MnAlSn (P4/nmm)
functional: r2SCAN meta-GGA
formation energy from the elements: -0.09 eV/atom

Sr6ScAl(BO3)6 (R-3)
functional: r²SCAN0
formation energy from the elements: -3.19 eV/atom

InAsTe3 (R3m)
functional: r²SCAN+rVV10
formation energy from the elements: -0.18 eV/atom

Zn2TeSe (P3m1)
functional: r²SCAN+rVV10
formation energy from the elements: -0.65 eV/atom

V2SiO5 (Fddd)
functional: r²SCAN+U
formation energy from the elements: -2.75 eV/atom

HfTiZnN (Cmcm)
functional: r2SCAN meta-GGA
formation energy from the elements: -1.18 eV/atom

Zr4Os2In5 (P2/m)
functional: r2SCAN meta-GGA
formation energy from the elements: -0.42 eV/atom

MgAl2SiN4 (I-42m)
functional: HSE06 hybrid DFT
formation energy from the elements: -1.34 eV/atom

Zr2Nb2C3 (C2/m)
functional: r2SCAN meta-GGA
formation energy from the elements: -0.84 eV/atom

ilmenite CdSnO3 (R-3)
functional: r2SCAN meta-GGA
formation energy from the elements: -1.64 eV/atom

MgHgSnSiP4 (I-4)
functional: r²SCANh
formation energy from the elements: -0.28 eV/atom

Sr2FeAl3O8 (P21)
functional: r2SCAN meta-GGA
formation energy from the elements: -3.00 eV/atom

Y2Te5 (Cmcm)
functional: HSE06 hybrid DFT
formation energy from the elements: -1.19 eV/atom

Ca2VO3 (P-3m1)
functional: r²SCAN+U
formation energy from the elements: -2.90 eV/atom

Pd2Au2Al (I4/mmm)
functional: r2SCAN meta-GGA
formation energy from the elements: -0.51 eV/atom

CsCuMgS2 (Cmme)
functional: r2SCAN meta-GGA
formation energy from the elements: -1.22 eV/atom

Cr5Se8 (C2/m)
functional: r2SCAN meta-GGA
formation energy from the elements: -0.79 eV/atom

CuZn2GaTe4 (I-42m)
functional: HSE06 hybrid DFT
formation energy from the elements: -0.52 eV/atom

Pt3Cd2In2 (R-3m)
functional: r2SCAN meta-GGA
formation energy from the elements: -0.49 eV/atom

Ca3CrSe5 (P63/mcm)
functional: r2SCAN meta-GGA
formation energy from the elements: -1.63 eV/atom

NaAg8Al4 (I4/mmm)
functional: r2SCAN meta-GGA
formation energy from the elements: -0.09 eV/atom

Fe4Ni (R-3m)
functional: r2SCAN meta-GGA
formation energy from the elements: -0.04 eV/atom

body-centered tetragonal indium
functional: DFT (PBEsol)
formation energy from the elements: 0.00 eV/atom

ScOs3B4 (Cmcm)
functional: r2SCAN meta-GGA
formation energy from the elements: -0.50 eV/atom

Y2ZnO4 (C2/m)
functional: r²SCANh
formation energy from the elements: -3.19 eV/atom

KNbAs2O8 (P21/c)
functional: r2SCAN meta-GGA
formation energy from the elements: -1.92 eV/atom

AgIn2AsS2 (I-4m2)
functional: r2SCAN meta-GGA
formation energy from the elements: -0.49 eV/atom

Ti8Nb (I4/mmm)
functional: r²SCAN+rVV10
formation energy from the elements: 0.10 eV/atom

Sc2GeSe (I41/amd)
functional: r2SCAN meta-GGA
formation energy from the elements: -1.43 eV/atom

MgMo2O7 (magnesium dimolybdate) (Pa-3)
functional: r²SCAN+U
formation energy from the elements: -2.18 eV/atom

Sr4Zn3Ge (Pmm2)
functional: r2SCAN meta-GGA
formation energy from the elements: -0.34 eV/atom

Ba2Sn3O8 (C2/m)
functional: PBE0
formation energy from the elements: -2.12 eV/atom